KFeTi3O8 (Cm) by r2SCAN+U => volume 11.8 Å3/atom
(1 1 1)-oriented fcc Pd surface by PET-MAD => E_ads(H2O, molecular) (MLIP energies and geometries) -0.49 eV